Crystal  Case  Functional  Remark  Energy change on reaction (starting from the free gas and the empty glass, by-product lost to the gas phase, negative if energetically favoured) [eV]
Si52N56H16 supercell representing Si-rich amorphous SiN:H with 13 at% H  reaction Si-H + H2O → Si-OH + H2 of one molecule with one Si-H bond, at one 1.48 Å bond picked as typical, with the attacked Si bonded to 1 H, 2 N and 1 Si, and the leaving H to 1 Si  rev-vdW-DF2 on r2SCAN+rVV10 geometries  the same calculation in r2SCAN+rVV10 missed its lab check on reaction energies; the glass is a bond-switching model  -0.89